Relaxed structures from a DFT study of the reaction Ge-Se + CH3OH → Ge-OCH3 + H-Se of one molecule with one Ge-Se bond in amorphous GeSe

They can include metastable forms, forms that only their symmetry keeps from distorting, and reference structures, such as a clean host or a free molecule. Many lattices were held, and may come from another functional. Learned potentials proposed many of the starting structures, and made any amorphous part.

A cell of the film with the gas or its products, at a minimum along the reaction's path (1 C, 52 Ge, 4 H, 1 O and 52 Se atoms), relaxed in r2SCAN+rVV10:
110
Lattice="14.0335 0.3894 -0.0384 0.3853 14.0946 -0.0545 -0.0326 -0.0548 14.224" pbc="T T T"
Se 11.963 5.164 0.094
Ge 0.213 5.263 0.274
Ge 3.973 7.983 0.812
Se 8.646 5.826 0.909
Se 8.158 11.86 0.974
Ge 2.8 2.16 1.102
Ge 4.102 11.87 1.053
Se 6.39 8.277 1.272
Ge 10.287 11.01 1.706
Ge 6.232 10.647 1.886
Se 12.815 1.726 2.017
Se 4.698 0.759 2.052
Se 14.161 10.799 2.07
Se 8.023 1.992 2.288
Se 4.77 4.604 2.257
Ge 0.414 8.086 2.301
Ge 9.214 4.073 2.355
Se 1.094 4.627 2.387
Se 10.298 8.888 2.798
Ge 1.12 1.307 2.947
Ge 2.77 7.75 2.903
Se 11.16 12.745 3.044
Ge 11.56 3.479 3.054
Se 1.884 13.089 3.259
Ge 5.739 2.654 3.49
Ge 7.545 7.875 3.577
Se 3.402 9.938 3.603
Ge 13.157 5.268 3.737
Ge 12.824 11.277 4.03
Ge 3.711 5.811 4.103
Se 7.055 10.39 4.205
Ge 13.197 7.698 4.28
Se 8.302 4.881 4.422
Se 11.072 2.137 4.946
Ge 11.402 9.361 5.002
Ge 0.558 12.392 5.141
Se 5.528 7.081 5.2
Se 6.862 14.064 5.265
Ge 1.009 1.73 5.373
Ge 4.966 9.499 5.361
Ge 9.136 3.158 5.819
Se 14.066 4.371 5.803
Se 1.03 7.478 5.851
Ge 2.199 5.343 6.233
Se 3.178 1.691 6.271
Se 2.054 11.062 6.429
Ge 9.472 11.354 6.384
Se 13.681 0.561 6.581
Ge 7.841 1.228 6.722
Ge 5.585 12.597 6.829
Se 10.221 13.888 6.767
Se 8.634 7.934 6.894
Se 6.275 4.826 7.635
Se 10.051 4.263 7.727
Ge 4.284 8.988 7.845
H 13.197 7.207 7.897
H 11.466 7.688 7.891
Se 13.09 10.869 7.998
Ge 8.355 5.866 8.059
Se 7.558 11.497 8.066
Ge 6.881 9.141 8.199
Ge 2.368 12.372 8.421
C 12.31 7.369 8.515
Ge 10.814 11.144 8.543
Ge 2.669 0.9 8.618
H 12.234 5.387 8.717
Ge 3.518 5.924 8.684
Se 5.428 14.036 8.946
Ge 6.926 1.467 9.046
Ge 10.582 13.534 9.141
Se 0.365 3.432 9.178
O 11.959 6.166 9.232
H 12.531 8.141 9.251
Se 4.013 10.813 9.427
Se 3.695 3.651 9.73
Ge 14.285 12.219 9.653
Ge 6.067 3.713 9.808
Ge 12.784 14.127 10.025
Se 1.485 6.833 10.069
Ge 8.137 8.804 10.35
Se 8.715 6.343 10.427
Se 5.268 7.173 10.361
Se 8.499 0.467 10.526
Ge 13.345 2.24 10.531
Se 10.382 9.736 10.457
Ge 0.194 5.048 10.976
Se 11.287 3.414 11.164
Ge 6.598 5.496 11.554
Ge 11.796 5.851 11.686
Ge 3.254 8.006 11.704
Se 0.429 10.704 11.77
Ge 3.243 0.095 11.949
Se 11.897 13.962 12.252
Ge 9.218 11.297 12.429
Se 7.573 9.377 12.522
Se 4.618 2.099 12.621
Se 8.342 2.971 12.835
Ge 0.026 1.908 12.948
Se 1.5 3.938 12.857
Se 5.321 12.661 13.099
Se 3.806 6.248 13.405
Ge 13.236 12.274 13.544
Ge 11.638 2.578 13.702
Se 11.245 10.443 13.809
Se 1.513 0.217 13.885
Se 3.319 9.91 13.913
Ge 6.755 4.443 14.004
Ge 5.848 0.638 14.068
Ge 8.401 0.95 14.175
Se 0.207 7.53 14.156

A cell of the film with the gas or its products, at a minimum along the reaction's path (1 C, 52 Ge, 4 H, 1 O and 52 Se atoms), relaxed in r2SCAN+rVV10:
110
Lattice="14.0335 0.3894 -0.0384 0.3853 14.0946 -0.0545 -0.0326 -0.0548 14.224" pbc="T T T"
Se 11.98 5.099 0.132
Ge 0.225 5.261 0.262
Ge 3.975 7.973 0.806
Se 8.655 5.828 0.96
Ge 4.132 11.879 0.996
Se 8.207 11.851 0.955
Ge 2.82 2.161 1.061
Se 6.397 8.256 1.282
Ge 10.341 11.003 1.717
Ge 6.237 10.631 1.865
Se 4.72 0.761 2.016
Se 12.83 1.701 2.056
Se 14.185 10.791 2.077
Se 8.047 1.984 2.279
Se 4.81 4.616 2.263
Ge 0.421 8.077 2.306
Ge 9.227 4.067 2.396
Se 1.124 4.63 2.364
Se 10.34 8.882 2.801
Ge 1.156 1.3 2.919
Ge 2.784 7.755 2.906
Ge 11.583 3.475 3.079
Se 11.189 12.746 3.054
Se 1.921 13.08 3.231
Ge 5.761 2.642 3.479
Ge 7.567 7.877 3.588
Se 3.447 9.945 3.577
Ge 13.195 5.263 3.731
Ge 12.859 11.281 4.043
Ge 3.752 5.826 4.105
Se 7.087 10.413 4.177
Ge 13.222 7.691 4.295
Se 8.299 4.854 4.464
Se 11.107 2.156 4.991
Ge 11.426 9.365 5.009
Ge 0.605 12.398 5.126
Se 5.555 7.102 5.211
Ge 1.075 1.726 5.341
Se 6.929 14.11 5.3
Ge 4.998 9.53 5.358
Se 0.102 3.965 5.814
Se 1.065 7.48 5.848
Ge 9.203 3.202 5.907
Se 3.24 1.672 6.244
Ge 2.24 5.348 6.224
Se 2.083 11.059 6.425
Ge 9.493 11.378 6.384
Se 13.737 0.572 6.558
Ge 7.895 1.266 6.787
Ge 5.628 12.631 6.828
Se 10.256 13.9 6.82
Se 8.663 7.955 6.927
H 11.662 7.336 7.283
Se 6.309 4.844 7.662
H 12.86 6.093 7.731
Se 10.153 4.366 7.762
Ge 4.316 9.001 7.854
C 12.399 7.032 8.04
Se 13.118 10.849 8.017
Ge 8.388 5.886 8.095
H 13.166 7.803 8.138
Se 7.585 11.512 8.076
Ge 6.906 9.156 8.216
Ge 2.395 12.377 8.413
Ge 10.835 11.122 8.54
Ge 2.682 0.913 8.585
Ge 3.47 5.943 8.696
Se 5.44 14.059 8.952
Ge 6.938 1.49 9.097
Se 0.284 3.444 9.157
Ge 10.582 13.503 9.19
O 11.751 6.787 9.299
Se 4.024 10.816 9.441
H 11.439 7.647 9.643
Ge 14.308 12.224 9.649
Se 3.673 3.661 9.704
Ge 6.046 3.743 9.837
Ge 12.791 14.114 10.036
Se 1.409 6.831 10.051
Se 5.216 7.209 10.386
Ge 8.159 8.82 10.369
Se 10.425 9.689 10.431
Ge 13.339 2.23 10.52
Se 8.672 6.354 10.474
Se 8.488 0.435 10.573
Ge 14.104 5.451 10.891
Se 11.261 3.336 11.205
Ge 6.542 5.537 11.59
Ge 3.173 7.979 11.72
Ge 11.698 5.753 11.82
Se 0.491 10.721 11.772
Ge 3.276 0.09 11.914
Se 11.929 13.938 12.277
Se 4.636 2.103 12.586
Se 7.585 9.348 12.552
Ge 9.162 11.311 12.563
Se 8.328 3.023 12.822
Se 1.453 3.955 12.798
Ge 0.044 1.894 12.926
Se 5.367 12.661 13.06
Se 3.762 6.22 13.419
Ge 13.288 12.258 13.552
Ge 11.669 2.478 13.717
Se 11.267 10.445 13.809
Se 1.55 0.217 13.861
Se 3.352 9.898 13.881
Ge 5.878 0.651 14.034
Ge 6.754 4.469 14.036
Ge 8.432 0.995 14.145
Se 0.18 7.529 14.16

A cell of the film with the gas or its products, at a minimum along the reaction's path (1 C, 52 Ge, 4 H, 1 O and 52 Se atoms), relaxed in r2SCAN+rVV10:
110
Lattice="14.0335 0.3894 -0.0384 0.3853 14.0946 -0.0545 -0.0326 -0.0548 14.224" pbc="T T T"
Se 12.052 5.21 0.026
Ge 8.508 1.124 0.182
Ge 0.308 5.32 0.254
Ge 4 8.029 0.846
Ge 2.819 2.198 1.133
Se 8.658 5.92 1.14
Ge 4.155 11.936 1.068
Se 8.173 11.936 1.081
Se 6.405 8.311 1.365
Se 12.983 1.649 1.793
Ge 10.297 11.039 1.768
Ge 6.244 10.686 1.966
Se 4.738 0.84 2.092
Se 14.163 10.811 2.086
Ge 0.405 8.096 2.309
Se 1.11 4.645 2.378
Se 4.768 4.685 2.357
Se 7.976 2.151 2.496
Ge 9.321 4.137 2.497
Se 10.233 8.909 2.831
Ge 1.174 1.265 2.942
Ge 11.655 3.332 2.863
Ge 2.761 7.792 2.925
Se 11.179 12.751 3.112
Se 1.972 13.065 3.319
Ge 5.655 2.726 3.607
Ge 13.112 5.204 3.683
Ge 7.512 7.848 3.685
Se 3.395 9.958 3.665
Ge 12.85 11.271 4.064
Ge 3.663 5.872 4.175
Ge 13.129 7.651 4.242
Se 7.056 10.386 4.276
Se 11.195 1.759 4.539
Se 9.182 4.985 4.76
Ge 11.395 9.353 5.005
Ge 0.593 12.385 5.181
Se 6.879 14.033 5.201
Se 5.468 7.094 5.334
Ge 0.959 1.735 5.357
Ge 4.952 9.525 5.439
Se 13.986 4.346 5.775
Ge 9.619 2.898 5.865
Se 0.869 7.458 5.909
Se 3.144 1.758 6.226
Ge 2.105 5.362 6.259
Se 2.059 11.071 6.519
Ge 9.461 11.26 6.511
Se 13.715 0.551 6.629
Ge 7.926 1.215 6.577
Se 10.248 13.785 6.734
Se 8.505 8.37 6.918
Ge 5.588 12.698 6.855
H 11.433 7.579 7.361
Se 6.946 4.849 7.588
O 10.295 5.878 7.782
Se 10.615 2.89 8.015
H 12.312 6.138 7.96
Ge 4.249 9.155 7.973
H 10.538 4.415 8.062
C 11.407 6.744 8.071
Se 13.117 10.81 8.123
Ge 8.596 6.379 8.184
Se 7.554 11.699 8.168
Ge 6.793 9.404 8.366
Ge 2.357 12.482 8.451
Ge 2.684 1.014 8.585
Ge 3.565 6 8.617
Ge 10.846 11.178 8.632
Ge 7.061 1.532 8.938
Se 5.072 0.123 8.961
Se 0.446 3.543 9.142
H 11.352 7.144 9.094
Ge 10.612 13.588 9.125
Se 3.936 3.726 9.546
Se 4.018 11 9.53
Ge 6.32 3.813 9.728
Ge 14.295 12.27 9.691
Se 1.558 6.896 10.01
Ge 12.811 14.199 10.007
Se 5.338 7.177 10.322
Se 8.474 0.424 10.502
Ge 13.478 2.288 10.463
Ge 8.107 9.034 10.483
Se 8.775 6.595 10.587
Se 10.39 9.842 10.574
Ge 0.274 5.114 10.945
Se 11.399 3.44 11.134
Ge 6.682 5.541 11.578
Ge 3.358 8.052 11.693
Ge 11.874 5.839 11.785
Ge 3.401 0.169 11.942
Se 0.497 10.838 11.851
Se 11.929 14.05 12.252
Se 4.766 2.184 12.605
Se 7.528 9.593 12.643
Ge 9.23 11.455 12.57
Se 1.593 4.006 12.827
Ge 0.149 1.958 12.889
Se 8.525 3.047 12.996
Se 5.449 12.762 13.164
Se 3.915 6.31 13.409
Ge 11.73 2.514 13.592
Ge 13.266 12.383 13.602
Se 1.637 0.273 13.851
Se 3.396 9.966 13.929
Se 11.265 10.525 13.867
Ge 5.934 0.759 14.132
Ge 6.874 4.498 14.099
Se 0.314 7.583 14.14

A cell of the film after the reaction (1 C, 52 Ge, 4 H, 1 O and 52 Se atoms), relaxed in r2SCAN+rVV10:
110
Lattice="14.0335 0.3894 -0.0384 0.3853 14.0946 -0.0545 -0.0326 -0.0548 14.224" pbc="T T T"
Se 12.05 5.155 0.085
Ge 8.514 1.075 0.176
Ge 0.303 5.283 0.298
Ge 3.987 7.996 0.872
Se 8.683 5.873 1.137
Ge 4.156 11.903 1.075
Se 8.188 11.884 1.082
Ge 2.845 2.164 1.17
Se 6.39 8.273 1.4
Ge 10.314 11.016 1.816
Se 12.977 1.615 1.897
Ge 6.243 10.653 1.97
Se 4.755 0.792 2.126
Se 14.161 10.787 2.131
Se 1.117 4.615 2.418
Se 4.801 4.658 2.382
Ge 0.403 8.072 2.353
Se 8.003 2.084 2.497
Ge 9.321 4.084 2.501
Ge 11.66 3.317 2.946
Se 10.25 8.892 2.888
Ge 1.195 1.243 2.99
Ge 2.761 7.769 2.959
Se 11.18 12.736 3.164
Se 1.988 13.043 3.362
Ge 5.69 2.686 3.624
Ge 13.132 5.189 3.735
Ge 7.491 7.854 3.736
Se 3.394 9.942 3.685
Ge 12.856 11.257 4.114
Ge 3.68 5.848 4.193
Ge 13.145 7.634 4.299
Se 7.045 10.394 4.287
Se 11.212 1.804 4.687
Se 9.073 4.968 4.727
Ge 11.409 9.334 5.066
Ge 0.611 12.366 5.227
Se 6.913 14.048 5.266
Ge 1.002 1.72 5.402
Se 5.458 7.099 5.361
Ge 4.944 9.534 5.471
Se 14.03 4.328 5.818
Ge 9.582 2.965 5.927
Se 0.902 7.437 5.947
Se 3.188 1.739 6.271
Ge 2.14 5.341 6.289
Se 2.082 11.054 6.564
Ge 9.445 11.231 6.55
Se 13.762 0.539 6.681
Ge 7.965 1.211 6.657
Se 10.264 13.758 6.793
Se 8.414 8.387 6.909
Ge 5.606 12.704 6.903
H 12.159 6.148 7.448
O 10.143 5.85 7.524
Se 6.809 4.829 7.569
H 11.215 7.643 7.731
C 11.294 6.573 7.966
Ge 4.254 9.156 8.03
H 10.871 1.86 8.127
Se 10.551 3.311 8.083
Ge 8.517 6.337 8.093
Se 13.126 10.8 8.127
Se 7.564 11.703 8.23
Ge 6.787 9.413 8.43
Ge 2.367 12.471 8.498
Ge 2.703 1.021 8.632
Ge 3.552 5.971 8.671
Ge 10.853 11.115 8.66
Se 5.085 0.112 9.017
Ge 7.066 1.523 8.994
H 11.443 6.457 9.052
Se 0.427 3.481 9.196
Ge 10.607 13.519 9.187
Se 3.912 3.7 9.621
Se 4.025 10.997 9.59
Ge 6.299 3.802 9.74
Ge 14.306 12.226 9.726
Se 1.533 6.85 10.061
Ge 12.813 14.138 10.062
Se 5.34 7.164 10.358
Ge 13.486 2.223 10.532
Se 8.799 6.517 10.497
Ge 8.16 8.959 10.498
Se 8.527 0.479 10.555
Se 10.443 9.758 10.59
Ge 0.246 5.065 10.988
Se 11.401 3.352 11.217
Ge 6.715 5.528 11.575
Ge 3.347 8.021 11.726
Ge 11.839 5.766 11.84
Se 0.496 10.773 11.877
Ge 3.398 0.126 11.979
Se 11.933 13.995 12.308
Ge 9.231 11.366 12.614
Se 4.757 2.14 12.65
Se 7.614 9.431 12.693
Se 1.579 3.966 12.87
Ge 0.152 1.904 12.956
Se 8.505 3.008 13.005
Se 5.457 12.708 13.175
Se 3.91 6.278 13.435
Ge 13.285 12.328 13.64
Ge 11.739 2.451 13.672
Se 1.651 0.228 13.911
Se 3.381 9.929 13.95
Se 11.284 10.489 13.916
Ge 6.875 4.489 14.102
Ge 5.94 0.704 14.155
Se 0.303 7.546 14.185

A cell of the film with the gas or its products, at a minimum along the reaction's path (1 C, 52 Ge, 4 H, 1 O and 52 Se atoms), relaxed in r2SCAN+rVV10:
110
Lattice="14.0335 0.3894 -0.0384 0.3853 14.0946 -0.0545 -0.0326 -0.0548 14.224" pbc="T T T"
Ge 8.607 1.027 0.029
Se 0.396 7.585 -0.009
Se 12.146 5.113 0.161
Ge 0.399 5.267 0.34
Ge 4.183 7.975 0.881
Se 8.832 5.824 1.02
Ge 4.295 11.856 1.123
Se 8.339 11.874 1.059
Ge 2.978 2.164 1.181
Se 6.596 8.27 1.362
Ge 10.468 11.014 1.781
Ge 6.424 10.645 1.964
Se 4.875 0.761 2.133
Se 12.995 1.723 2.138
Se 0.329 10.415 2.188
Se 4.958 4.601 2.336
Se 8.205 1.992 2.376
Ge 0.598 8.088 2.361
Ge 9.395 4.071 2.468
Se 1.261 4.627 2.452
Se 10.473 8.896 2.873
Ge 1.309 1.311 3.037
Ge 2.958 7.751 2.954
Se 11.355 12.753 3.103
Ge 11.742 3.484 3.167
Se 2.078 13.095 3.344
Ge 5.921 2.651 3.58
Ge 7.742 7.885 3.682
Se 3.577 9.934 3.674
Ge 13.336 5.283 3.827
Ge 13.003 11.278 4.105
Ge 3.89 5.814 4.165
Ge 13.38 7.715 4.341
Se 7.225 10.398 4.291
Se 8.473 4.876 4.532
Se 11.26 2.162 5.072
Ge 11.581 9.352 5.096
Ge 0.737 12.397 5.216
Se 5.696 7.076 5.282
Ge 5.133 9.495 5.44
Se 7.046 14.102 5.375
Ge 1.194 1.745 5.457
Se 0.218 3.991 5.925
Se 1.252 7.487 5.894
Ge 9.339 3.195 5.964
Ge 2.395 5.327 6.291
Se 3.358 1.703 6.365
Se 2.225 11.064 6.512
Ge 9.648 11.369 6.459
Se 13.868 0.568 6.659
Ge 8.024 1.262 6.842
Ge 5.759 12.625 6.919
Se 10.394 13.901 6.876
Se 8.787 7.942 6.985
H 13.426 7.415 7.298
O 12.472 7.228 7.38
Se 6.405 4.822 7.736
Se 10.235 4.329 7.863
Ge 4.448 8.994 7.933
Ge 8.48 5.874 8.146
Se 13.272 10.784 8.145
Se 7.731 11.506 8.143
Ge 7.037 9.156 8.272
Ge 2.532 12.37 8.507
Ge 10.989 11.121 8.624
Ge 2.821 0.905 8.7
Ge 3.629 5.92 8.783
C 12.149 7.114 8.753
H 11.079 7.312 8.86
Se 5.587 14.053 9.04
H 12.351 6.091 9.119
Ge 7.087 1.483 9.162
Se 0.454 3.419 9.249
Ge 10.741 13.512 9.241
H 12.697 7.841 9.365
Se 4.177 10.816 9.518
Se 3.821 3.648 9.823
Ge 0.423 11.806 9.789
Ge 6.196 3.726 9.923
Se 1.562 6.806 10.137
Ge 12.948 14.098 10.116
Ge 8.27 8.823 10.435
Se 8.816 6.358 10.518
Se 5.37 7.202 10.461
Se 10.521 9.737 10.545
Se 8.645 0.431 10.63
Ge 13.523 2.198 10.614
Ge 0.275 5.015 11.043
Se 11.431 3.305 11.279
Ge 6.699 5.532 11.668
Ge 3.334 7.977 11.808
Ge 11.872 5.718 11.911
Se 0.659 10.744 11.898
Ge 3.424 0.08 12.033
Se 12.063 13.943 12.355
Ge 9.39 11.305 12.498
Se 7.723 9.409 12.607
Se 4.785 2.099 12.698
Se 8.493 2.994 12.911
Se 1.641 3.933 12.904
Ge 0.207 1.874 13.029
Se 5.516 12.663 13.18
Se 3.949 6.216 13.5
Ge 13.414 12.267 13.664
Ge 11.81 2.444 13.774
Se 11.424 10.445 13.883
Se 1.705 0.207 13.979
Se 3.545 9.892 13.962
Ge 6.023 0.649 14.149
Ge 6.929 4.459 14.112

A cell of the film with the gas or its products, at a minimum along the reaction's path (1 C, 52 Ge, 4 H, 1 O and 52 Se atoms), relaxed in r2SCAN+rVV10:
110
Lattice="14.0335 0.3894 -0.0384 0.3853 14.0946 -0.0545 -0.0326 -0.0548 14.224" pbc="T T T"
Ge 8.6 1.031 0.009
Se 0.367 7.568 -0.001
Se 12.131 5.085 0.22
Ge 0.377 5.246 0.338
Ge 4.14 7.955 0.885
Se 8.817 5.811 1.035
Se 8.356 11.835 1.048
Ge 4.286 11.852 1.089
Ge 2.97 2.15 1.162
Se 6.558 8.232 1.37
Ge 10.493 10.986 1.799
Ge 6.388 10.605 1.955
Se 4.866 0.744 2.121
Se 12.981 1.685 2.138
Se 0.306 10.392 2.183
Se 4.959 4.594 2.343
Se 8.199 1.971 2.367
Se 1.275 4.616 2.441
Ge 0.577 8.067 2.368
Ge 9.382 4.053 2.476
Se 10.488 8.866 2.88
Ge 1.301 1.288 3.014
Ge 2.937 7.738 2.978
Se 11.343 12.729 3.135
Ge 11.736 3.461 3.156
Se 2.073 13.069 3.327
Ge 5.914 2.631 3.574
Ge 7.715 7.853 3.684
Se 3.594 9.927 3.658
Ge 13.345 5.25 3.805
Ge 13.016 11.262 4.115
Ge 3.896 5.805 4.179
Se 7.234 10.391 4.266
Ge 13.375 7.68 4.357
Se 8.458 4.846 4.545
Se 11.262 2.146 5.072
Ge 11.583 9.35 5.082
Ge 0.751 12.379 5.214
Se 5.697 7.082 5.293
Ge 1.207 1.71 5.436
Ge 5.141 9.509 5.444
Se 7.065 14.102 5.383
Se 0.242 3.957 5.896
Se 1.222 7.47 5.905
Ge 9.36 3.192 5.989
Se 3.372 1.664 6.339
Ge 2.384 5.335 6.301
Se 2.232 11.042 6.513
Ge 9.637 11.364 6.464
Se 13.877 0.548 6.652
Ge 8.039 1.258 6.86
Ge 5.766 12.627 6.92
Se 10.398 13.888 6.89
Se 8.804 7.948 7.007
H 11.792 7.362 7.399
Se 6.453 4.832 7.741
Se 10.298 4.359 7.85
H 12.999 6.102 7.77
Ge 4.463 8.985 7.944
C 12.567 7.044 8.111
Se 13.263 10.843 8.098
Ge 8.53 5.879 8.172
H 13.348 7.807 8.171
Se 7.731 11.508 8.159
Ge 7.052 9.154 8.303
Ge 2.541 12.362 8.5
Ge 10.98 11.115 8.62
Ge 2.822 0.898 8.679
Ge 3.611 5.924 8.784
Se 5.586 14.055 9.04
Ge 7.088 1.484 9.172
Se 0.425 3.434 9.24
Ge 10.729 13.498 9.26
O 11.989 6.796 9.403
Se 4.168 10.803 9.529
Se 3.823 3.646 9.797
H 11.674 7.653 9.755
Ge 0.421 11.821 9.774
Ge 6.198 3.734 9.918
Se 1.554 6.818 10.136
Ge 12.937 14.101 10.116
Se 8.825 6.347 10.549
Se 5.361 7.198 10.463
Ge 8.311 8.808 10.452
Se 10.572 9.684 10.512
Se 8.646 0.443 10.645
Ge 13.489 2.215 10.605
Ge 0.206 5.053 11.012
Se 11.409 3.32 11.292
Ge 6.692 5.533 11.672
Ge 3.32 7.964 11.804
Ge 11.842 5.735 11.919
Se 0.634 10.712 11.861
Ge 3.417 0.074 12.017
Se 12.066 13.931 12.355
Se 7.735 9.32 12.64
Se 4.769 2.093 12.69
Ge 9.287 11.302 12.662
Se 8.471 3.001 12.905
Se 1.599 3.937 12.879
Ge 0.19 1.877 13.012
Se 5.517 12.651 13.158
Se 3.917 6.203 13.498
Ge 13.422 12.251 13.637
Ge 11.814 2.462 13.797
Se 11.406 10.435 13.885
Se 1.69 0.203 13.959
Se 3.521 9.878 13.957
Ge 6.015 0.642 14.137
Ge 6.909 4.459 14.116

A cell of the film with the gas or its products, at a minimum along the reaction's path (1 C, 52 Ge, 4 H, 1 O and 52 Se atoms), relaxed in r2SCAN+rVV10:
110
Lattice="14.0335 0.3894 -0.0384 0.3853 14.0946 -0.0545 -0.0326 -0.0548 14.224" pbc="T T T"
Ge 8.605 1.04 0.101
Se 12.122 5.163 0.173
Ge 0.373 5.336 0.347
Ge 4.054 7.945 0.941
Se 8.328 11.807 1.048
Se 8.81 5.838 1.104
Ge 4.269 11.85 1.133
Ge 2.959 2.186 1.204
Se 6.485 8.228 1.402
Ge 10.475 11.015 1.8
Ge 6.38 10.608 1.983
Se 4.845 0.768 2.164
Se 12.985 1.716 2.177
Se 14.308 10.754 2.177
Se 8.172 2.006 2.438
Se 4.877 4.587 2.399
Ge 14.221 8.359 2.402
Ge 9.397 4.067 2.527
Se 1.188 4.681 2.495
Ge 2.7 7.752 2.947
Ge 1.307 1.293 3.035
Se 10.497 8.928 2.974
Se 11.317 12.805 3.084
Ge 11.75 3.483 3.23
Se 2.088 13.074 3.324
Ge 5.869 2.641 3.641
Ge 7.653 7.847 3.693
Se 3.519 9.891 3.687
Ge 13.308 5.314 3.922
Ge 13.002 11.366 4.084
Ge 3.821 5.875 4.157
Se 7.178 10.382 4.315
Se 8.491 4.882 4.598
Se 11.27 2.161 5.137
Ge 11.49 9.613 5.135
Ge 13.012 7.531 5.157
Ge 0.755 12.412 5.211
Se 5.649 7.058 5.299
Ge 1.234 1.729 5.445
Se 7.095 14.061 5.394
Ge 5.082 9.481 5.451
Ge 9.338 3.185 6.012
Se 0.271 3.913 5.961
Se 1.421 7.43 6.078
Se 3.412 1.687 6.347
Ge 2.561 5.095 6.339
Se 2.206 11.056 6.524
Ge 9.638 11.412 6.492
O 12.42 6.588 6.594
Se 13.903 0.574 6.657
Ge 8.03 1.251 6.877
Ge 5.745 12.628 6.928
Se 10.424 13.928 6.949
Se 8.709 7.916 6.991
H 0.988 7.477 7.498
Se 6.359 4.801 7.776
C 12.278 7.181 7.876
H 11.434 7.884 7.905
Se 10.162 4.27 7.973
Ge 4.444 8.986 7.963
Se 13.239 10.883 8.114
Ge 8.436 5.855 8.177
H 13.18 7.72 8.196
Se 7.698 11.497 8.166
Ge 7.018 9.151 8.327
Ge 2.525 12.38 8.513
H 12.091 6.372 8.595
Ge 2.828 0.921 8.689
Ge 10.956 11.13 8.661
Ge 3.635 5.883 8.843
Se 5.578 14.054 9.055
Ge 7.085 1.475 9.197
Se 0.395 3.435 9.268
Ge 10.719 13.51 9.319
Se 4.146 10.813 9.539
Ge 0.415 11.837 9.805
Se 3.805 3.619 9.886
Ge 6.184 3.709 9.974
Se 1.54 6.8 10.152
Ge 12.926 14.102 10.185
Se 8.803 6.344 10.535
Se 5.348 7.19 10.488
Ge 8.298 8.801 10.461
Se 10.578 9.639 10.518
Se 8.611 0.419 10.692
Ge 13.49 2.212 10.652
Ge 0.233 5.023 11.064
Se 11.4 3.303 11.327
Ge 6.684 5.529 11.714
Ge 3.314 7.979 11.849
Ge 11.835 5.729 11.923
Se 0.639 10.71 11.877
Ge 3.43 0.104 12.051
Se 12.078 13.943 12.433
Ge 9.41 11.244 12.55
Se 7.752 9.347 12.646
Se 4.804 2.104 12.735
Se 1.607 3.954 12.936
Se 8.49 3.008 12.98
Ge 0.193 1.893 13.061
Se 5.503 12.666 13.201
Se 3.961 6.21 13.515
Ge 13.451 12.23 13.688
Ge 11.806 2.469 13.828
Se 11.442 10.4 13.922
Se 1.702 0.224 13.988
Se 3.5 9.883 13.995
Ge 6.021 0.643 14.19
Ge 6.923 4.471 14.173
Se 0.466 7.569 14.181

A cell of the film after the reaction (1 C, 52 Ge, 4 H, 1 O and 52 Se atoms), relaxed in r2SCAN+rVV10:
110
Lattice="14.0335 0.3894 -0.0384 0.3853 14.0946 -0.0545 -0.0326 -0.0548 14.224" pbc="T T T"
Ge 8.6 1.032 0.095
Se 12.114 5.161 0.176
Ge 0.364 5.336 0.356
Ge 4.068 7.94 0.949
Se 8.33 11.808 1.033
Se 8.801 5.831 1.106
Ge 4.275 11.845 1.139
Ge 2.957 2.191 1.209
Se 6.498 8.23 1.399
Ge 10.474 11.017 1.784
Ge 6.396 10.612 1.98
Se 4.841 0.766 2.163
Se 12.986 1.72 2.175
Se 0.289 10.37 2.212
Se 8.172 1.994 2.436
Se 4.869 4.581 2.407
Ge 14.231 8.365 2.407
Ge 9.392 4.058 2.524
Se 1.181 4.686 2.505
Ge 2.708 7.754 2.949
Ge 1.304 1.299 3.039
Se 10.502 8.927 2.952
Se 11.317 12.804 3.071
Ge 11.746 3.481 3.23
Se 2.095 13.08 3.332
Ge 5.869 2.633 3.642
Ge 7.667 7.842 3.688
Se 3.526 9.892 3.69
Ge 13.299 5.314 3.932
Ge 13.005 11.37 4.072
Ge 3.821 5.876 4.163
Se 7.192 10.376 4.313
Se 8.492 4.874 4.598
Se 11.268 2.151 5.132
Ge 11.486 9.619 5.115
Ge 13.007 7.534 5.161
Ge 0.756 12.412 5.211
Se 5.659 7.055 5.295
Ge 1.227 1.732 5.45
Ge 5.095 9.477 5.448
Se 7.093 14.049 5.395
Ge 9.337 3.174 6.009
Se 0.262 3.914 5.97
Se 1.412 7.429 6.084
Se 3.407 1.699 6.347
Ge 2.555 5.095 6.345
Se 2.205 11.053 6.523
Ge 9.641 11.401 6.494
O 12.402 6.611 6.607
Se 13.903 0.571 6.662
Ge 8.031 1.238 6.874
Ge 5.748 12.616 6.934
Se 10.426 13.917 6.949
Se 8.724 7.908 6.993
H 0.974 7.486 7.502
Se 6.356 4.802 7.774
H 11.555 8.084 7.829
C 12.249 7.234 7.872
Se 10.16 4.253 7.974
Ge 4.449 8.98 7.957
Se 13.249 10.877 8.123
Ge 8.44 5.846 8.174
Se 7.702 11.488 8.175
H 13.207 7.592 8.278
Ge 7.024 9.14 8.321
Ge 2.531 12.378 8.511
H 11.845 6.485 8.566
Ge 2.83 0.923 8.687
Ge 10.965 11.124 8.661
Ge 3.631 5.884 8.849
Se 5.578 14.051 9.055
Ge 7.086 1.469 9.192
Se 0.396 3.444 9.275
Ge 10.72 13.504 9.32
Se 4.149 10.804 9.534
Ge 0.423 11.84 9.809
Se 3.804 3.615 9.886
Ge 6.183 3.703 9.968
Se 1.54 6.804 10.168
Ge 12.929 14.103 10.182
Se 8.804 6.329 10.535
Se 5.349 7.188 10.494
Ge 8.294 8.782 10.459
Se 10.584 9.616 10.508
Se 8.61 0.412 10.69
Ge 13.493 2.214 10.653
Ge 0.23 5.027 11.074
Se 11.399 3.302 11.328
Ge 6.682 5.518 11.711
Ge 11.832 5.728 11.928
Ge 3.319 7.979 11.863
Se 0.659 10.727 11.887
Ge 3.42 0.103 12.053
Se 12.077 13.944 12.43
Ge 9.452 11.226 12.496
Se 7.769 9.354 12.642
Se 4.797 2.103 12.734
Se 1.601 3.956 12.946
Se 8.489 3.005 12.98
Ge 0.187 1.894 13.066
Se 5.496 12.666 13.2
Se 3.964 6.206 13.524
Ge 13.454 12.238 13.694
Ge 11.798 2.465 13.825
Se 11.46 10.4 13.914
Se 1.699 0.227 13.994
Se 3.503 9.877 14.004
Ge 6.015 0.642 14.187
Ge 6.915 4.464 14.169
Se 0.461 7.568 14.187
